Calculated properties

| Compound | Symmetry | Case | Theory | Result |
|---|---|---|---|---|
| ordered AlP0.2Sb0.8 | R3m, No. 160 | (11-20) facet, 6.4-Å-thick slab | DFT-HSE06 | mean nearest-neighbor separation 2.562 Å; film thickness measured between the outermost atomic centers 4.908 Å; shortest interatomic distance d_min 2.316 Å |
| K2AuAgO4 | Amm2 | (010) surface, 4.3 Å film | r²SCAN+D3(BJ)-ATM | electron affinity (EA) 2.53 eV |
| Sb2OS2 | Cmc21 | - | DFT-PBEsol | harmonic mean of the directional hole effective masses 0.388 m_0; Hill shear modulus 16.95 GPa; isotropic Young's modulus in the Voigt–Reuss–Hill (VRH) scheme 45.14 GPa; ν (Hill average) 0.332; longitudinal sound speed in the polycrystalline material 3.600 km/s |
| MgCd2ZnO4 | Cmmm | - | DFT-PBEsol | crystallographic density D_x 6.685 g/cc; mean nearest-neighbor separation 2.104 Å; a-axis length 6.586 Å; b-axis length 8.918 Å; unit-cell parameter c 3.202 Å; average bond length from Cd to its 6 closest atoms 2.287 Å |